Simulation summary

formula, symmetry, case, method, remark, result
CsRbLi2Hg2Te4, "Cmm2, #35", -, evGW0@PBEsol, -, computed lowest direct band-gap energy E_dir 2.950 eV
CsAuMnTe2, Cmme, -, LDA, not the ground state; doubtful: it includes the strain energy of another functional's geometry, E_form -0.19 eV per atom
TaNiGa, "F-43m, #216", -2% equibiaxial strain in (001), HSE06, -, crystallographic density D_x 11.39 g/cm^3; average nearest-neighbour interatomic distance 2.448 Å; shortest Ga nearest-neighbour distance 2.448 Å; maximum first-shell bond length around gallium 2.448 Å; strain component in the direction normal to (001) 1.688 %
Sc3AlN4, I4/mmm, -1% biaxial strain in the (001) plane, HSE06, -, computed lowest direct band-gap energy E_dir 1.400 eV; strain energy 3.172 meV/atom; direction-averaged in-plane stress σ_ip (positive for tension) -4.662 GPa
Cs2Rb2Br3I, "Cmmm, #65", -, PBEsol, -, ε_∞ (isotropic average) 2.691; long-wavelength index of refraction (isotropic average) 1.641
Au2SiS3, Cmc21, -, PBEsol, -, E_form -0.30 eV per atom
Sc2SiS, "R-3m, #166", -, LDA, -, "near-Fermi-level density of states (DOS, window half-width ≈ 0.2 eV) 0.334 states/eV per atom; average Fermi velocity 4.159 10⁵ m/s"
MgCdZn2S4, "Cm, #8", -, PBEsol, -, ε_∞ (isotropic average) 5.612; long-wavelength index of refraction (isotropic average) 2.369
Ag3VSe4, "P-43m, #215", -, PET-MAD-S 1.6+D3(BJ) (machine-learned potential), -, lowest zone-centre optic mode frequency (negative when imaginary) 37.52 1/cm; directionally averaged lattice thermal conductivity κ_L at 300 K 0.713 W/mK; Tr(κ_L)/3 at 300 K with zero isotopic mass variance 0.714 W/mK
Ni2Ga2Pb, "P-3m1, #164", -, PET-OMat-S (machine-learned potential), -, incompressibility 92 GPa
YAgO2, "P63/mmc, #194", under 4 GPa, PBEsol, -, lowest zone-centre optic mode frequency (negative when imaginary) 22.00 1/cm; ε_∞ (isotropic average) 5.231; long-wavelength index of refraction (isotropic average) 2.287; birefringence n_∥ − n_⊥ relative to the optic axis -0.096
Ba2Nb2O7, "C2/m, #12", uniaxial strain ∥ [010]: -1.5%, PBEsol, without LO-TO splitting, maximum zone-center phonon frequency (no LO-TO splitting) 880 1/cm
Sn2Si, "C2/m, #12", -, PBEsol, doubtful: it relaxed to a cell whose proportions differ from the given one's by over 8%, computed E_gap 0.00 eV
epsilon1-Cu3Ge, Pmmn, +2% biaxial strain in the (010) plane, r2SCAN, -, lowest zone-centre optic mode frequency (negative when imaginary) 95.56 1/cm
GeSn4C, Cm, at 3 GPa, r2SCAN, without LO-TO splitting, maximum zone-center phonon frequency (no LO-TO splitting) 623 1/cm
TiCrRu2Ir4, "P4/mmm, #123", -, PBEsol+SOC, doubtful: it includes the strain energy of another functional's geometry, formation energy referenced to the P4/mmm phases of TiCrIr6 and TiCrRu6 -41.94 meV/atom